Computed values

* film of Pd$_{3}$B(001) on Cu$_{2}$S(100): r2SCAN+rVV10 shortest interatomic distance across the interface 1.84 Å, interfacial dipole shift -0.0724 eV
* P-3m1 PdTe2(0001) on Cmc21 HfGeTe4(010): r2SCAN+rVV10 shortest interatomic distance across the interface 3.34 Å, interfacial dipole shift 0.227 eV